DFT results

Formula & Symmetry & System & Method & Remark & Lattice thermal conductivity at 300 K (with only the defect's force-constant change) [W/(m K)] \\
\hline
4H-SiC & P63mc & W on Si's site, 4H polytype, quasi-cubic (k) Si site, charge +1, 1 unpaired electron, no free-carrier scattering, 1e20 defects/cm³, averaged over directions & r2SCAN + T-matrix and Boltzmann transport & this method missed its lab check on dopants that give free carriers; the defect's scattering is probably a little low; leaves out scattering by the defect's spin or reorientation; rough, as its electronic state depends on the k-points & 234 \\